{"formula": "tungsten(IV) telluride", "case": "2D slab, +1.6% in-plane uniaxial strain perpendicular to the shortest lattice vector", "xc": "RPBE", "ionization potential [eV]": 4.6}
{"formula": "EuMg2Sb2", "sg": "P-3m1, No. 164", "xc": "r²SCAN", "largest spin moment on one atom [μB]": 6.575}